DFT results

With r2SCAN+rVV10, we obtain for the reaction O-H* + Ru(EtCp)2 → O-Ru(EtCp)* + EtCpH (Ru(EtCp)2 = bis(ethylcyclopentadienyl)ruthenium) on OH-terminated amorphous Ta₂O₅ (4.7 OH nm⁻²) (1.27 nm² cell) (remark: one patch of a glass that a learned potential made; the slab has a lower form) a zero-point correction to the activation energy measured from the separated reactants of 0.03 eV.
With CCSD(T)//PBE0-D3(BJ), we obtain for the gas-phase reaction CH3CH(CH3)NCHCHNC(CH2)CH3 → CH3CHNCHCHNC(CH2)CH3 + CH3 a heat of reaction, ΔH, at 298 K of 300.1 kJ/mol.